{"formula": "CaMnFeSi₂", "sg": "#119", "case": "Pt_Fe, sublattice concentration 1/5", "xc": "DFT (r2SCAN)", "N(E) within ~0.4 eV of E_F [states/eV per atom]": 0.472, "spin polarization P close to the Fermi level [%]": -6.01, "M_tot per cell [Bohr magnetons]": 18.5, "maximum spin magnetic moment on a single atom [Bohr magnetons]": 2.793}
{"formula": "NbSe₂IBr", "sg": "#2", "case": "freestanding sheet, 1 ML", "xc": "r2SCAN-L", "ionization energy [eV]": 5.30}
{"formula": "Si7C5", "sg": "Pm", "case": "neutral Li interstitial, 24-atom cell, C-rich", "xc": "DFT-PBEsol", "defect formation enthalpy ΔH_f [eV]": 0.53}
{"formula": "YAuSi", "sg": "P63mc", "case": "(11-20) surface, 4.3 Å film", "xc": "MVS", "ionization energy [eV]": 4.40}
{"formula": "VCr₂Pt₈", "sg": "#71", "case": "(001) surface, 5.8 Å thick film", "xc": "r2SCAN+rVV10", "net spin moment [μB/atom]": 0.75}
{"formula": "Sc₃CoAu₂", "sg": "#123", "xc": "PBEsol+DMFT", "max. long-lived d moment (PM state) [Bohr magnetons]": 0.327, "max. d-shell μ_inst [Bohr magnetons]": 1.458}
{"formula": "Au₅Ag₂Cu", "sg": "#139", "case": "(100) surface, 4.0 Å thick film", "xc": "HISS", "work function Φ [eV]": 4.93}
{"formula": "AuCu3-type UIr₃", "case": "(111) surface, 4.6 Å thick film", "xc": "DFT (r2SCAN)", "surface energy [J/m^2]": 2.21}
{"formula": "La₂OS₂", "sg": "#72", "case": "As_O, sublattice concentration 1/6", "xc": "hybrid DFT (HSE06)", "remark": "doubtful: it includes the strain energy of another functional's geometry", "substitutional energy [eV]": 7.27}
{"formula": "Hf₂Ge", "sg": "#140", "case": "Pd_Ge, x_Pd = 25%", "xc": "hybrid DFT (HSE06)", "N(E) within ~0.4 eV of E_F [states/eV per atom]": 0.513}
{"formula": "TaWS₂Se₂", "sg": "#156", "case": "Se_W[0], 24-atom supercell, referenced to the pure elements", "xc": "rev-vdW-DF2", "defect formation enthalpy ΔH_f [eV]": 4.78}
{"formula": "GaBN₂", "sg": "#156", "xc": "PET-OMat-S (machine-learned potential)", "atomic volume [Å3/atom]": 8.8}
{"formula": "Pd₇Au₅", "sg": "#12", "case": "(100) surface, 6.4 Å thick film", "xc": "GAM", "remark": "doubtful: it includes the strain energy of another functional's geometry", "surface energy [J/m^2]": 0.91}
{"formula": "GaAl5SbAs5", "sg": "Pmm2", "xc": "DFT (r2SCAN)", "remark": "doubtful", "reciprocal of the direction-averaged inverse hole effective mass [m_e]": 0.275}
{"formula": "InAl3As2Sb2", "sg": "P3m1", "case": "(11-20) surface, 10.6 Å film", "xc": "MS-B86bl", "ionization energy [eV]": 4.76}
{"formula": "SbAsTe₃", "sg": "#62", "case": "P_As, sublattice concentration 1/8", "xc": "HSE06+D3(BJ)", "calculated widest gap in the density of states around E_F [eV]": 0.623, "calculated E_LUMO − E_HOMO [eV]": 0.623}
{"formula": "B₃N₂As", "sg": "#156", "case": "V_B[0] (site 3 of 6), 48-atom supercell, referenced to the pure elements", "xc": "AM05", "remark": "doubtful: it includes the strain energy of another functional's geometry", "defect formation enthalpy ΔH_f [eV]": -3.04}
{"formula": "Pd3NiSe8", "sg": "C2/m", "case": "sheet, 1 layer", "xc": "rVV10", "cleavage energy [J/m^2]": 0.66}
{"formula": "NaMgAsO₄", "sg": "#82", "case": "Mo_As, sublattice concentration 1/5", "xc": "hybrid DFT (HSE06)", "remark": "doubtful: it includes the strain energy of another functional's geometry", "substitutional energy [eV]": -0.62}
{"formula": "InAl₂N₃", "sg": "#9", "case": "V_N[0] (site 2 of 3), 36 atoms/cell", "xc": "DFT (r2SCAN)", "mean radial displacement of the defect's first coordination shell (positive outward) [Å]": 0.018, "maximum change in position of a host atom [Å]": 0.316}
{"formula": "RuNi5", "sg": "Pmmn", "case": "(010) surface, 7.5 Å film", "xc": "DFT-PBEsol", "net spin moment [μB/atom]": 0.19}
{"formula": "PdGeSe₄", "sg": "#10", "case": "freestanding sheet, 2 ML", "xc": "HSE12s", "calculated E_g^dir [eV]": 0.989}
{"formula": "V₅Ni", "sg": "#12", "case": "Cr_V (site 1 of 3), sublattice concentration 1/20", "xc": "PET-OMat-S (machine-learned potential)", "substitutional energy [eV]": 0.22}
{"formula": "Cd₄ZnS₅", "sg": "#44", "case": "(100) surface, 8.1 Å thick film", "xc": "hybrid DFT (HSE06)", "ionization energy [eV]": 6.63}
{"formula": "Co₂Pt₃Ni₄", "sg": "#12", "case": "Co_Pt[0] (next to 4 Co, 6 Ni and 2 Pt), 36 atoms/cell", "xc": "DFT (r2SCAN)", "N(E) within ~0.4 eV of E_F [states/eV per atom]": 0.881, "spin polarization P close to the Fermi level [%]": -67.09, "M_tot per cell [Bohr magnetons]": 34.04, "maximum spin magnetic moment on a single atom [Bohr magnetons]": 2.076}
{"formula": "ScPdSn", "sg": "#190", "case": "Ni_Pd (10-fold site), sublattice concentration 1/12", "xc": "DFT (r2SCAN)", "remark": "doubtful: the k-mesh, or the interpolation on it, may be too coarse", "lattice parameter a [Å]": 7.457, "cell parameter along the c axis [Å]": 7.210}
{"formula": "TiCo4Pt", "sg": "F-43m", "xc": "BLYP", "remark": "doubtful", "N(E) within ~0.4 eV of E_F [states/eV per atom]": 1.321, "spin polarization P close to the Fermi level [%]": -63.35, "maximum spin magnetic moment on a single atom [Bohr magnetons]": 1.457}
{"formula": "fluorite-type Al2Pt", "sg": "Fm-3m", "case": "Al-site Bi, sublattice concentration 1/16", "xc": "vdW-DF-C09", "N(E) within ~0.4 eV of E_F [states/eV per atom]": 0.384}
{"formula": "B2 ZrCo", "sg": "#221", "case": "(110) surface, 6.7 Å thick film", "xc": "EAM (force field)", "remark": "not the ground state", "surface energy [J/m^2]": 1.99}
{"formula": "Mg₆TiO₈", "sg": "#225", "case": "Tiᵢ[0], 30-atom supercell, referenced to the pure elements", "xc": "r2SCAN+rVV10", "defect formation enthalpy ΔH_f [eV]": 0.25}
{"formula": "Co₃GaAl₂In", "sg": "#12", "xc": "SevenNet-l3i5 (machine-learned potential)", "isotropic aggregate V_S [km s⁻¹]": 2.845, "θ_D from the mean sound velocity [K]": 392.1}
{"formula": "TiMoNi₄Si₉", "sg": "#8", "case": "V_Ni[0] (site 4 of 4), 45-atom supercell, referenced to the pure elements", "xc": "DFT (LDA)", "remark": "doubtful: it includes the strain energy of another functional's geometry", "defect formation enthalpy ΔH_f [eV]": 2.38}